Task: estimate the r2SCAN result for diffusion of the pair of substitutional S and a vacancy on Rh sites along the Σ3 (111)[1-10] symmetric tilt grain boundary in CsCl-type RhAl (remark: not checked against measurements).
Answer: energy change on moving the defect from bulk RhAl to the boundary (negative if energetically favourable) -1.80 eV